Computed values

Q: What does ωB97X-D3(BJ) give for gaseous Sn(hmds) (name: (bis(trimethylsilyl)amido)tin)?
A: The zero-point energy is 6.262 eV.

Q: What does HSE06 on r2SCAN geometries give for a Ga atom (bonded to 4 O; 3.32 Å from the defect) at interstitial H (charge -1; as H on metal; nearest metals Zn at 1.7 Å, In at 1.8 Å, Zn at 2.6 Å, Ga at 3.2 Å and Zn at 3.2 Å) in amorphous oxide with a metal composition of In:Ga:Zn = 1:1:4 (remark: such values missed their lab check; a learned potential made the glass; usually not the lowest form at this charge; the sign means little, as η is near 1)?
A: The quadrupole coupling C_Q of ⁷¹Ga is -14.3 MHz.